DFT results

[r2SCAN] trigonal Zr2HfN3 in P-3m1, trigonal: ħΩ_p = 8.2 eV, r.m.s. band velocity at the Fermi level = 0.98 ×10⁶ m/s, electronic density of states N(EF) for both spin directions = 0.32 per eV per atom, electron-phonon coupling parameter λep = 0.86, transport electron-phonon coupling constant = 1.11, energy below which phonons contribute 50% of the transport coupling constant λtr = 22 meV
[r2SCAN] hexagonal AlNb3C2 in P6_3/mmc, hexagonal: plasma energy ħω_p along a = 2.6 eV, plasma frequency ωp along c = 1.9 eV
[r2SCAN] orthorhombic Sc4AsP3 in Cmmm, orthorhombic: ħΩ_p = 2.5 eV, r.m.s. band velocity at the Fermi level = 0.67 ×10⁶ m/s, electronic density of states N(EF) for both spin directions = 0.10 per eV per atom, electron-phonon coupling parameter λep = 0.11, transport electron-phonon coupling constant = 0.11, energy below which phonons contribute 50% of the transport coupling constant λtr = 35 meV
[r2SCAN] Sr5Zn3 in P4/mmm: ħΩ_p = 3.8 eV, r.m.s. band velocity at the Fermi level = 0.52 ×10⁶ m/s, logarithmic moment ωln of the Eliashberg function = 9.4 meV, Allen–Dynes root-mean-square phonon frequency ω2 = 10 meV, product λ⟨ω²⟩ of electron-phonon coupling strength and mean-square phonon energy = 33 meV², median phonon energy weighted by α²F(ω)/ω = 9.7 meV
[r2SCAN] rhombohedral Sc2AsTe in R-3m, rhombohedral: ħΩ_p = 3.7 eV, r.m.s. band velocity at the Fermi level = 0.51 ×10⁶ m/s, electronic density of states N(EF) for both spin directions = 0.48 per eV per atom, electron-phonon coupling parameter λep = 0.26, transport electron-phonon coupling constant = 0.30, energy below which phonons contribute 50% of the transport coupling constant λtr = 22 meV
[PBEsol+SOC] CaAuAl in Pnma: plasma energy ħω_p along a = 3.1 eV, plasma energy ħω_p in the b direction = 4.1 eV, plasma frequency ωp along c = 3.4 eV
[r2SCAN] tetragonal AuSrSi3 in I4mm, tetragonal: ħΩ_p = 5.1 eV, r.m.s. band velocity at the Fermi level = 0.90 ×10⁶ m/s, logarithmic moment ωln of the Eliashberg function = 19 meV, Allen–Dynes root-mean-square phonon frequency ω2 = 25 meV, product λ⟨ω²⟩ of electron-phonon coupling strength and mean-square phonon energy = 310 meV², median phonon energy weighted by α²F(ω)/ω = 18 meV
[PBEsol+SOC] orthorhombic CuIr2Y2 in Immm, orthorhombic: ħΩ_p = 3.5 eV, r.m.s. band velocity at the Fermi level = 0.35 ×10⁶ m/s, logarithmic moment ωln of the Eliashberg function = 12 meV, Allen–Dynes root-mean-square phonon frequency ω2 = 13 meV, product λ⟨ω²⟩ of electron-phonon coupling strength and mean-square phonon energy = 93 meV², median phonon energy weighted by α²F(ω)/ω = 12 meV